First-principles data

Y2ZnGa (space group P4/mmm) | DFT (r2SCAN) | ρλ figure of merit along the worst transport axis: 15.2 ×10⁻¹⁶ Ω m²